| Formula | Space group | Case | Functional | DOS near E_F (about ±0.4 eV) [states/eV per atom] |
|---|---|---|---|---|
| Zr₂Be₁₇ | R3̄m | neutral vacant Be site (Va_Be) (12-fold site), 38-atom cell | HSE06 | 0.157 |
| Nb₂Ti₅C₆N | P1 | - | HSE06 | 0.221 |
| Ti₆N | C2/m | substitutional Hf impurity at the Ti site (Hf_Ti), 1 in 24 | HSE06 | 0.484 |
| Ir₂BaB₂ | I4/mmm | substitutional O impurity at the B site (O_B), 1 in 10 | PBEsol | 0.322 |
| TiMo3Se6Te2 | Imm2 | Br substituting for Se (next to 3 Mo), 1 in 12 | r2SCAN-L | 0.361 |
| V₃Te | Pm3̄n | - | HSE06 | 0.465 |
| Al₈LaCa₃ | R3m | substitutional Ta impurity at the Ca site (Ta_Ca) (next to 12 Al, 3 Ca and 1 La), 8.33% Ta | PBEsol | 0.512 |
| V₃HfC₄ | R3̄m | - | r2SCAN+SOC | 0.453 |
| AlB2 | P6/mmm | Cr substituting for Al, 6.25% Cr | HSE06 | 0.102 |
| Mo₅WN₃ | P3m1 | neutral vacant N site (Va_N) (site 3 of 3), 36-atom cell | r²SCAN | 0.600 |
| Bi₆AuPt | C2/m | neutral vacant Au site (Va_Au), 32-atom cell | v2-sregTM | 0.496 |
| Rh2Pt | I4/mmm | - | MS1 | 1.373 |
| D022 niobium trialuminide | - | substitutional Na impurity at the Al site (Na_Al) (site 2 of 2), 2.08% Na | HSE06 | 0.189 |
| PdHf₂ | Fd3̄m | neutral vacant Pd site (Va_Pd), 24-atom cell | TM | 1.106 |
| ZrIr2In | I4/mmm | Al substituting for In, 1 in 8 | mBEEF | 0.244 |
| In₃NiY₃Si₂ | P31m | - | r2SCAN+SOC | 0.458 |